1. SrCaSi4 [I-4m2], (100) surface, 6.5 Å film: r2SCAN+SOC calculated band gap 0.00 eV
2. copper indium aluminum selenide Cu2InAlSe4 [Fmm2, orthorhombic]: HSE06 calculated band gap 1.22 eV